Calculated properties

1. (010)-oriented β-Ga2O3 with a hydroxylated surface (terminal OH: 5.8 × 10¹⁴ cm⁻², bridging OH: 5.8 × 10¹⁴ cm⁻²), F atom (bonded to Mo, and to Ga of the surface; one of 3 alike) of intact adsorbed MoF6, surface coverage 0.73 nm⁻²: PBEsol ΔSCF on r²SCAN+rVV10 geometries (remark: not checked against measurements; at best metastable, as a reacted form is lower; a bond of the surface opens) core-level F 1s binding-energy shift (relative to F bonded to Mo in gaseous MoF6) -2.70 eV
2. hydroxylated monoclinic HfO2(-111) surface (2.3 terminal OH/nm², 2.3 bridging OH/nm²), F atom (bonded to 2 Hf of the surface) of reacted ClF3 (split into ClF2 (on Hf) and F (on Hf)), surface coverage 0.76 nm⁻²: HSE06 ΔSCF on r²SCAN+rVV10 geometries (remark: not checked against measurements; other products may be lower) core-level F 1s binding-energy shift (relative to F bonded to Cl in gaseous ClF3, a mean over 3 such atoms) -3.29 eV
3. cubic yttria (Ia-3), F_O–Ge_Y center, charge -2, on the Y site with 6 O at 2.25 to 2.33 Å, atom: F with 3 Y at 2.20 to 2.38 Å and 4 O at 2.75 to 2.82 Å, part of the defect: r²SCAN ΔSCF (remark: such values missed their lab check, which had only other elements) core-level F 1s binding-energy shift (relative to F on O's site at charge +1) -1.85 eV, initial-state part of the F 1s shift (relative to F on O's site at charge +1) -1.73 eV, final-state (screening) part of the F 1s shift (relative to F on O's site at charge +1) -0.12 eV
4. OH/H-terminated Ge(100)-(2×1) (one of each per dimer, all OH on the same side of the dimer row), F atom (in ClF, which has no bond to the surface; bonded to Cl; accepting an H bond from O) of reacted ClF3 (split into ClF (with no bond to the surface) and 2 × F (on Ge)), surface coverage 0.78 nm⁻²: PBEsol ΔSCF on r²SCAN+rVV10 geometries (remark: not checked against measurements; other products may be lower; less sure, as electrons probably drifted into a level that the hole pulls down; a charge-transfer final state, so the main line may lie higher) core-level F 1s binding-energy shift (relative to F bonded to Cl in gaseous ClF3, a mean over 3 such atoms) -3.69 eV
5. bare, unpassivated (110) InP, F atom (in F3S, which has no bond to the surface; bonded to S; F-S 1.53 Å) of reacted SF6 (split into F3S (with no bond to the surface), 2 × F (on In) and F (on P)), surface coverage 0.68 nm⁻²: r²SCAN ΔSCF on r²SCAN+rVV10 geometries (remark: not checked against measurements; other products may be lower; less sure, as electrons probably drifted into a level that the hole pulls down; a charge-transfer final state, so the main line may lie higher) core-level F 1s binding-energy shift (relative to F bonded to S in gaseous SF6) -1.61 eV, final-state (screening) part of the F 1s shift (relative to F bonded to S in gaseous SF6) -2.45 eV
6. Ru(0001), with a quarter layer of O in hcp hollows (2×2), F atom (bonded to 2 Ru of the surface) of the adsorbed product of the step WF6 → WF5* + F*, coverage 0.99 per nm²: RPBE ΔSCF on r²SCAN+rVV10 geometries (remark: not checked against measurements; the product may have lower forms) core-level F 1s binding-energy shift (relative to F bonded to W in gaseous WF6, after adding the adsorbate-free surface's work function) -5.28 eV
7. buckled-dimer Si0.5Ge0.5(100)p(2×2) surface without adsorbates, F atom (bonded to C; one of 6 alike) of intact adsorbed hexafluoroacetylacetone (enol), surface coverage 0.82 nm⁻²: PBEsol ΔSCF on r²SCAN+rVV10 geometries (remark: not checked against measurements; one random arrangement of the alloy) core-level F 1s binding-energy shift (relative to F bonded to C in gaseous Hhfac, a mean over 6 such atoms) -1.59 eV
8. bixbyite In2O3 exposing an adsorbate-free (111) plane, F atom (in F5W; bonded to W, and to In of the surface; one of 2 alike) of reacted WF6 (split into F5W (on In and O) and F (on In)), surface coverage 0.56 nm⁻²: r²SCAN ΔSCF on r²SCAN+rVV10 geometries (remark: not checked against measurements; other products may be lower) core-level F 1s binding-energy shift (relative to F bonded to W in gaseous WF6) -2.14 eV, initial-state part of the F 1s shift (relative to F bonded to W in gaseous WF6) -0.94 eV, final-state (screening) part of the F 1s shift (relative to F bonded to W in gaseous WF6) -1.20 eV
9. clean (0001) face of Al2O3 in the alpha phase, F atom (bonded to C, and to Al of the surface) of intact adsorbed CH2F2, surface coverage 0.73 nm⁻²: r²SCAN ΔSCF on r²SCAN+rVV10 geometries (remark: not checked against measurements) core-level F 1s binding-energy shift (relative to F bonded to C in gaseous CH2F2) 0.20 eV, initial-state part of the F 1s shift (relative to F bonded to C in gaseous CH2F2) 1.84 eV, final-state (screening) part of the F 1s shift (relative to F bonded to C in gaseous CH2F2) -1.64 eV
10. m-zirconium dioxide, F_O–Ga_Zr center, charge -2, on the O site with 3 Zr at 2.05 to 2.16 Å, atom: F with 2 Zr at 2.07 to 2.21 Å, 1 Ga at 2.34 Å and 1 O at 2.46 Å, part of the defect: r²SCAN ΔSCF (remark: such values missed their lab check, which had only other elements) core-level F 1s binding-energy shift (relative to F on O's site at charge +1) -1.48 eV, initial-state part of the F 1s shift (relative to F on O's site at charge +1) -1.18 eV, final-state (screening) part of the F 1s shift (relative to F on O's site at charge +1) -0.30 eV
11. fluorinated wurtzite ZnO(10-10), with 11.9 F per nm², F atom (in F5Mo; bonded to Mo, and to Zn of the surface; F-Mo 2.09 Å, F-surface Zn 1.91 Å) of reacted MoF6 (split into F5MoO (with O from the slab, on Zn) and F (on Zn)), coverage 0.75 per nm²: r²SCAN ΔSCF on r²SCAN+rVV10 geometries (remark: not checked against measurements; the surface is metastable, as it has a lower form; other products may be lower) core-level F 1s binding-energy shift (relative to F bonded to Mo in gaseous MoF6) -1.72 eV, initial-state part of the F 1s shift (relative to F bonded to Mo in gaseous MoF6) -1.15 eV, final-state (screening) part of the F 1s shift (relative to F bonded to Mo in gaseous MoF6) -0.57 eV
12. 4H-silicon carbide, C_i–F_i center, 4H polytype, charge -3, atom: F with 4 Si at 1.89 to 1.98 Å and 7 C at 2.30 to 2.43 Å, part of the defect: PBEsol ΔSCF on r²SCAN geometries (remark: such values missed their lab check, which had only other elements) core-level F 1s binding-energy shift (relative to F on C's site at charge +1) -3.10 eV
13. pristine Cu(111), F atom (bonded to S; F-S 1.69 Å; one of 2 alike) of intact adsorbed SF4, surface coverage 1.14 nm⁻²: PBEsol ΔSCF on r²SCAN+rVV10 geometries (remark: not checked against measurements) core-level F 1s binding-energy shift (relative to F bonded to S in gaseous SF4, F-S 1.66 Å, after adding the adsorbate-free surface's work function) -2.95 eV
14. Mo(110) surface with a 1/2 ML (2×1) oxygen overlayer in threefold sites, F atom (in C5HF6O2; bonded to C; one of 6 alike) of reacted hexafluoroacetylacetone (enol) (split into C5HF6O2 (on Mo) and H (on O)), surface coverage 0.89 nm⁻²: RPBE ΔSCF on r²SCAN+rVV10 geometries (remark: not checked against measurements; other products may be lower) core-level F 1s binding-energy shift (relative to F bonded to C in gaseous Hhfac, a mean over 6 such atoms, after adding the adsorbate-free surface's work function) -2.46 eV
15. clean c-TaN(100) with a distorted structure, F atom (bonded to W, and to Ta of the surface; F-W 2.10 Å, F-surface Ta 2.13 Å; one of 4 alike) of intact adsorbed WF6, surface coverage 0.65 nm⁻²: RPBE ΔSCF on r²SCAN+rVV10 geometries (remark: not checked against measurements; the thin slab distorts; the surface is metastable, as it has a lower form; a lower magnetic state wasn't used; the slab is probably too thin, so it may be 0.4 eV off; a bond of the surface opens) core-level F 1s binding-energy shift (relative to F bonded to W in gaseous WF6, after adding the adsorbate-free surface's work function) -4.73 eV
16. (10-10) surface of AlN with one OH group bound to each outermost aluminum atom and one hydrogen atom to each outermost nitrogen atom, F atom (bonded to W; one of 5 alike) of intact adsorbed WF6, surface coverage 1.08 nm⁻²: PBEsol ΔSCF on r²SCAN+rVV10 geometries (remark: not checked against measurements; the surface is metastable, as it has a lower form; partly dissociated, with a bond stretched by over 18%; at best metastable, as a reacted form is lower; a bond of the surface opens) core-level F 1s binding-energy shift (relative to F bonded to W in gaseous WF6) -3.05 eV
17. Si(111) slab with every first-layer Si terminated by a single CH3, F atom (bonded to Si of the surface) of reacted F2 (split into CH3F (with CH3 from the slab, with no bond to the surface) and F (on Si)), surface coverage 0.87 nm⁻²: PBEsol ΔSCF on r²SCAN+rVV10 geometries (remark: not checked against measurements; other products may be lower) core-level F 1s binding-energy shift (relative to F bonded to F in gaseous F2) -7.44 eV
18. non-crystalline SiO2 carrying 4.1 OH per nm² of surface, F atom (in F3Nb; bonded to Nb; one of 3 alike) of the adsorbed product of the step O-H* + O-NbF4* → (O)2NbF3* + HF (earlier: NbF5 monomer binds at O-H and loses F as HF), surface coverage 0.69 nm⁻²: PBEsol ΔSCF on r²SCAN+rVV10 geometries (remark: not checked against measurements; one small patch, and a learned potential made the glass; the surface is metastable, as it has a lower form; the product may have lower forms) core-level F 1s binding-energy shift (relative to F bonded to Nb in gaseous NbF5, a mean over 5 such atoms) -1.93 eV
19. pristine Pt(111), F atom (in F5Mo; bonded to Mo; one of 5 alike) of the adsorbed product of the step MoF6 → MoF5* + F*, surface coverage 0.94 nm⁻²: r²SCAN ΔSCF on r²SCAN+rVV10 geometries (remark: not checked against measurements; the program warned about the relaxation's electronic state; the product may have lower forms; a charge-transfer final state, so the main line may lie higher) core-level F 1s binding-energy shift (relative to F bonded to Mo in gaseous MoF6, after adding the adsorbate-free surface's work function) -4.16 eV, final-state (screening) part of the F 1s shift (relative to F bonded to Mo in gaseous MoF6, after adding the adsorbate-free surface's work function) -2.77 eV
20. GaN(0001), with OH on three in four of the top Ga atoms and H2O on the rest, F atom (in C5HF6O2, which has no bond to the surface; bonded to C; one of 6 alike) of reacted hexafluoroacetylacetone (enol) (split into C5HF6O2 (with no bond to the surface) and H (on O)), coverage 0.95 per nm²: HSE06 ΔSCF on r²SCAN+rVV10 geometries (remark: not checked against measurements; the slab has an unscreened polarization field; the surface is metastable, as it has a lower form; other products may be lower) core-level F 1s binding-energy shift (relative to F bonded to C in gaseous Hhfac, a mean over 6 such atoms) -1.58 eV
21. bare, unpassivated (110) GaAs, F atom (bonded to Ga of the surface) of reacted ClF3 (split into Cl (on As), F (on As) and 2 × F (on Ga)), surface coverage 0.74 nm⁻²: HSE06 ΔSCF on r²SCAN+rVV10 geometries (remark: not checked against measurements; other products may be lower) core-level F 1s binding-energy shift (relative to F bonded to Cl in gaseous ClF3, a mean over 3 such atoms) -4.48 eV
22. Ir(111) with one fcc-bound O atom per four top-layer Ir atoms (2×2 periodicity), F atom (bonded to Ir of the surface; one of 3 alike) of reacted ClF3 (split into Cl (on Ir) and 3 × F (on Ir)), surface coverage 0.98 nm⁻²: r²SCAN ΔSCF on r²SCAN+rVV10 geometries (remark: not checked against measurements; other products may be lower) core-level F 1s binding-energy shift (relative to F bonded to Cl in gaseous ClF3, a mean over 3 such atoms, after adding the adsorbate-free surface's work function) -5.63 eV, initial-state part of the F 1s shift (relative to F bonded to Cl in gaseous ClF3, a mean over 3 such atoms, after adding the adsorbate-free surface's work function) -2.27 eV, final-state (screening) part of the F 1s shift (relative to F bonded to Cl in gaseous ClF3, a mean over 3 such atoms, after adding the adsorbate-free surface's work function) -3.36 eV
23. clean amorphous InGaZnO4, F atom (bonded to C; F-C 1.34 Å; one of 3 alike) of intact adsorbed hexafluoroacetylacetone (enol), surface coverage 0.86 nm⁻²: HSE06 ΔSCF on r²SCAN+rVV10 geometries (remark: not checked against measurements; one small patch, and a learned potential made the glass; at best metastable, as a reacted form is lower; a bond of the surface opens) core-level F 1s binding-energy shift (relative to F bonded to C in gaseous Hhfac, a mean over 3 such atoms) -0.94 eV
24. bare, unpassivated (100) MgO, F atom (bonded to B, and to Mg of the surface; one of 2 alike) of intact adsorbed BF3, surface coverage 0.71 nm⁻²: HSE06 ΔSCF on r²SCAN+rVV10 geometries (remark: not checked against measurements) core-level F 1s binding-energy shift (relative to F bonded to B in gaseous BF3) -3.93 eV